PBE0-D3(BJ)/SMD//B3LYP-D4 with 12 explicit outer waters predicts that the aqueous equilibrium [Ga(H2O)6]³⁺ + C3H5NO2S²⁻ ⇌ [Ga(C3H5NO2S)(H2O)3]⁺ + 3 H2O (ligand, in any protonation state: L-cysteinate) (remark: the same calculation in ωB97M-V/SMD missed its lab check; the method's mean absolute error on like measurements is 2.2 log units) has a log stability constant (log₁₀ K) at 25 °C of 17.5.